When tetragonal Hf4ZrRh in P4/mmm (uniaxial [001] strain of -1%) is calculated with DFT-PBEsol, the R at 589 nm is 55.21 %, the index of refraction at 589 nm is 3.178, the imaginary part of the refractive index at 589 nm is 3.305, the index of refraction at 193 nm is 1.348 and the imaginary part of the refractive index at 193 nm is 2.355.
We ran DFT (r2SCAN) on tetragonal CdHfF6 in P4/mmm (remark: doubtful: the smearing may have much effect on the result) and found that its R at 589 nm is 3.066 %, its index of refraction at 589 nm is 1.425 and its imaginary part of the refractive index at 589 nm is 0.000.
When Ga2Al4As3Bi3 in P3m1 is calculated with DFT-PBEsol, the R at 589 nm is 42.70 %, the index of refraction at 589 nm is 4.275, the imaginary part of the refractive index at 589 nm is 1.420, the index of refraction at 193 nm is 0.849 and the imaginary part of the refractive index at 193 nm is 2.253.
We ran AM05 on tetragonal ordered TaMo0.5W0.5Co4 in P-4m2 and found that its R at 589 nm is 59.75 %, its index of refraction at 589 nm is 2.716, its imaginary part of the refractive index at 589 nm is 3.631, its index of refraction at 193 nm is 1.164 and its imaginary part of the refractive index at 193 nm is 2.557.
We ran DFT (r2SCAN) on orthorhombic MnPt2Ni3 in Pmmm (at 4 GPa) and found that its R at 589 nm is 64.84 %, its index of refraction at 589 nm is 2.819, its imaginary part of the refractive index at 589 nm is 4.181, its index of refraction at 193 nm is 1.232 and its imaginary part of the refractive index at 193 nm is 1.797.
We ran r2SCAN-L on CsCd4Bi3 in P4/mmm and found that its R at 589 nm is 50.93 %, its index of refraction at 589 nm is 3.909, its imaginary part of the refractive index at 589 nm is 2.787, its index of refraction at 193 nm is 0.564 and its imaginary part of the refractive index at 193 nm is 1.568.
We ran DFT (r2SCAN) on tetragonal Ti5Rh4Al in P4/mmm and found that its R at 589 nm is 46.62 %, its index of refraction at 589 nm is 3.232, its imaginary part of the refractive index at 589 nm is 2.512, its index of refraction at 193 nm is 1.095 and its imaginary part of the refractive index at 193 nm is 2.362.
When tetragonal Sc4FeIr in P4/mmm is calculated with BEEF-vdW, the R at 589 nm is 45.69 %, the index of refraction at 589 nm is 2.863, the imaginary part of the refractive index at 589 nm is 2.482, the index of refraction at 193 nm is 0.815 and the imaginary part of the refractive index at 193 nm is 1.948.